{"formula": "gas-phase S⁺ formation via e⁻ + PS → P + S⁺ + 2e⁻", "xc": "PBE0-D3(BJ)//ωB97X-D3(BJ)", "remark": "not checked against measurements", "thermochemical threshold energy at 0 K [eV]": 14.89}